When an interstitial F atom (F_i) in wurtzite indium nitride is calculated with HSE06 (remark: an unsure finite-size correction; a lower state may be missing; may be too deep; a charge may not be stable; this method missed its lab check), the (0/−) level relative to the valence band maximum is 0.11 eV and the (0/−) level's depth below the conduction band minimum is 0.57 eV.